Computed values

Formula	Symmetry	Functional	Remark	ΔE_mix vs. P4/mmm Ba2InTaO6 and P4/mmm Sr2InTaO6 [meV/atom]
Ba1 In2 O12 Sr3 Ta2	I4mm	PBE	doubtful: the cell and its end members may not have kept one structure	0.304
Ba1 In1 O6 Sr1 Ta1	I4/mmm	MACE-MPA-0 (machine-learned potential)	doubtful: the cell and its end members may not have kept one structure	3.678